GaAlBaSe4 (Ama2) | r2SCAN+D3(BJ) | hole mass (harmonic mean over directions): 0.720 m_e | energy of mixing from BaGa2Se4 and BaAl2Se4 in the Cccm structure: 1.589 meV/atom
wurtz-stannite ZnAg2SiS4 | r2SCAN meta-GGA | hole mass (harmonic mean over directions): 1.033 m_e
Sn2SiN4 (Imma) | r2SCAN meta-GGA | hole mass (harmonic mean over directions): 0.941 m_e | energy of mixing from Si3N4 and Sn3N4 in the Fd-3m structure: 138.7 meV/atom
BaPbFeNbO6 (F-43m) | r2SCAN meta-GGA (remark: doubtful) | hole mass (harmonic mean over directions): 0.694 m_e
orthorhombic SiP2 (Pnma), freestanding sheet, 1 layer | r2SCAN+rVV10 | hole mass (harmonic mean over directions): 1.617 m_e
TiZrSrBaO6 (F-43m) | DFT (PBEsol) (remark: doubtful) | hole mass (harmonic mean over directions): 1.189 m_e
GaAl3Mg2Te8 (C2) | DFT (PBEsol) | hole mass (harmonic mean over directions): 0.344 m_e | energy of mixing from MgGa2Te4 and MgAl2Te4 in the I-4 structure: 1.363 meV/atom
MgBeHg6S8 (F-43m) | MVS | hole mass (harmonic mean over directions): 0.458 m_e
Fe4TeSe3S4 (Cm) | r2SCAN meta-GGA | hole mass (harmonic mean over directions): 0.661 m_e | energy of mixing from FeSeS and FeTeS in the P2/m structure: 16.46 meV/atom
GaScInN3 (Cc) | DFT (PBEsol) (remark: doubtful: it relaxed to a cell whose proportions differ from the given one's by over 8%) | hole mass (harmonic mean over directions): 2.681 m_e | energy of mixing from GaIn2N3 and GaSc2N3 in the Imm2 structure: -2.885 meV/atom
FrCs3H4O4 (P1) | DFT (PBEsol) (remark: doubtful) | hole mass (harmonic mean over directions): 2.436 m_e
NaTaBr6 (C2/m) | r2SCAN+D3(BJ) (remark: doubtful) | hole mass (harmonic mean over directions): 2.000 m_e